Simulation summary

The recoil ejection of SiHO from the surface of Si0.5Ge0.5(100)-(2×1), with one H on each dimer atom, then modified (added O: 0.8 per nm²) (kick along the outward normal to the group SiHO as a whole with ligands that it shared with its neighbours, which has 1 Si-Si, 1 Si-Ge and 1 O-Si bonds to the surface and whose Si lies 1.38 Å below the highest atom, 1.22 nm² cell at 0 K, one trajectory after a recoil of 10.59 eV) was studied in r2SCAN molecular dynamics, where its net rise of the SiHO over the first 90.25 fs equals 3.52 Å, its net rise of the SiHO over the first 112.59 fs equals 4.02 Å and its net rise of the SiHO over the first 136.32 fs equals 4.50 Å.